DFT results

Formula & Symmetry & Case & expt. & Method & Result \\
\hline
Co2Si-type distrontium germanide & - & - & - & HSE06 hybrid DFT & calculated band gap 0.81 eV \\
YFe4Al8 & I4/mmm & - & - & r2SCAN meta-GGA & shear modulus 89 GPa; Young's modulus 213 GPa \\
DyAg2Al2 & P4/nmm & (112) face & - & r2SCAN meta-GGA & work function 4.10 eV \\
RbBS$_{3}$ & P2$_{1}$/c & - & - & r2SCAN meta-GGA & shear modulus 11 GPa; Young's modulus 27 GPa \\
A15 Mo3Sn & Pm-3n & - & - & r2SCAN meta-GGA & formation energy 0.06 eV/atom \\
Pt$_{5}$InSi(001) & P4/mmm & - & - & r2SCAN meta-GGA & surface energy 1.69 J/m2 \\
NaSrP & F-43m & - & - & r2SCAN meta-GGA & formation energy -0.97 eV/atom \\
hexagonal zinc telluride(11-20) & P6$_{3}$mc & - & ZnTe (F-43m): surface energy 0.56 J/m² ((110) face, fracture energy, fracture experiments) & r²SCAN+rVV10 & surface energy 0.40 J/m2 \\
TiIrGe(231) & Ima2 & - & - & r2SCAN meta-GGA & surface energy 1.57 J/m2 \\
MgVO$_{3}$ & Cmcm & start: r²SCAN & - & G0W0 from r²SCAN & band gap by G0W0 from r2SCAN 3.59 eV; least direct gap within one spin by G0W0 from r2SCAN 3.60 eV; splitting of the conduction edge between the spins by G0W0 from r2SCAN 0.00 eV; splitting of the valence edge between the spins by G0W0 from r2SCAN 0.00 eV \\
Ti2ZnAl & P4/mmm & - & - & r2SCAN meta-GGA & formation energy -0.36 eV/atom \\
perovskite lanthanum lutetium oxide & - & - & - & r2SCAN meta-GGA & bulk modulus 155 GPa \\
Hf$_{2}$AlB$_{6}$ & P6/mmm & - & - & r²SCAN, harmonic & lowest optical phonon at Γ (negative if imaginary) by r2SCAN 118 cm⁻¹; highest phonon at Γ without the LO shift by r2SCAN 890 cm⁻¹; lowest phonon among the waves that double the cell (negative if imaginary) by r2SCAN 34 cm⁻¹; most imaginary phonon (negative, or 0 if there is none) by r2SCAN 0 cm⁻¹; top of the phonon spectrum by r2SCAN 890 cm⁻¹; mean phonon frequency by r2SCAN 487 cm⁻¹ \\
Cs$_{4}$Ni$_{3}$F$_{10}$ & Cmce & - & - & r²SCAN+DMFT at 600 K, paramagnetic & largest instantaneous local moment along one axis by DMFT 1.95 μB; paramagnet's largest lasting local moment along one axis by DMFT 1.94 μB; gap of the paramagnet by DMFT 7.29 eV \\
CrB-type YSi & Cmcm & - & - & r2SCAN meta-GGA & volume 21.7 Å³/atom \\
Si2C6H18S & C2/c & (001) surface & - & r2SCAN meta-GGA & surface energy 0.02 J/m2 \\